We ran r2SCAN on the v_Ir⁰ defect in Ir₁₃Al₁₂Si₁₆ (space group Pm3̄m) (Ir-rich chemical potentials) and found that its formation enthalpy is 0.23 eV.
We ran r2SCAN+rVV10 on a neutral Mo vacancy in MoSeS (space group P3m1) (Mo-rich) and found that its formation enthalpy is 5.71 eV.
We ran r2SCAN on the v_O⁰ defect in HfAs₂O₇ (space group P2₁) (O-rich chemical potentials) and found that its formation enthalpy is 2.49 eV.
When the v_S⁰ defect in SrMgMo₆S₈ (space group P1) (S-rich chemical potentials) is calculated with r2SCAN+rVV10, the formation enthalpy is 3.52 eV.
We ran r2SCAN on the v_O⁰ defect in LaAg₃Al₄O₁₂ (space group Im3̄) (O-rich chemical potentials) and found that its formation enthalpy is 2.63 eV.
We ran r2SCAN on the v_N⁰ defect in Li₂CaHf₂N₄ (space group R3̄m) (N-rich chemical potentials) and found that its formation enthalpy is 4.03 eV.
We ran r2SCAN on the v_Al⁰ defect in MgAl₂₈O₄₂ (space group R3) (Al-rich chemical potentials) and found that its formation enthalpy is 0.09 eV.
When the v_In⁰ defect in Y₂Au₂In (space group P4/mbm) (In-rich chemical potentials) is calculated with r2SCAN, the formation enthalpy is 2.16 eV.